Al diffusion along the coincidence interface of Mo(110) with Ti-terminated TiN(111), matched at 14:13 surface cells, rotated by 0.8°, TiN strained by 0.2% and -2.7% by DFT-PBEsol (remark: the same calculation in r2SCAN missed its lab check; an idealized interface; may depend on the cell's width) -> activation energy in the easiest direction minus the bulk's -0.27 eV, activation energy in the easiest direction minus the bulk's, plus the segregation energy -0.38 eV
Cl diffusion along the Σ5 (001) twist grain boundary in fcc Cu by DFT-PBEsol (remark: the same calculation in r2SCAN missed its lab check; may depend on the cell's width) -> activation energy in the easiest direction minus the bulk's -0.63 eV, activation energy in the easiest direction minus the bulk's, plus the segregation energy -1.43 eV
boundary diffusion of Ru in fcc Ir along the Σ11 (113)[1-10] symmetric tilt boundary by DFT-PBEsol (remark: the same calculation in r2SCAN missed its lab check; not relaxed in its magnetic state) -> activation energy in the easiest direction minus the bulk's -1.91 eV, activation energy in the easiest direction minus the bulk's, plus the segregation energy -1.91 eV
Si self-diffusion along the Σ9 (221)[1-10] symmetric tilt grain boundary in diamond-cubic Si, q = 0 e by DFT-PBEsol (remark: not checked against measurements; not relaxed in its magnetic state) -> activation energy in the easiest direction minus the bulk's -0.95 eV
S diffusion along the (11-24)[1-100] symmetric tilt grain boundary in hcp Ru by DFT-PBEsol (remark: the same calculation in r2SCAN missed its lab check; may depend on the cell's width) -> activation energy in the easiest direction minus the bulk's -1.07 eV, activation energy in the easiest direction minus the bulk's, plus the segregation energy -3.59 eV
Cl diffusion along the coincidence interface of Mo(110) with Si-terminated 3C-SiC(111), 6:5 surface unit cells, twist angle 19.5°, in-plane strain in SiC of 2.3% and 0.2% by DFT-r2SCAN (remark: this method missed its lab check; an idealized interface; may depend on the cell's width) -> activation energy in the easiest direction minus the bulk's -0.63 eV, activation energy in the easiest direction minus the bulk's, plus the segregation energy -3.25 eV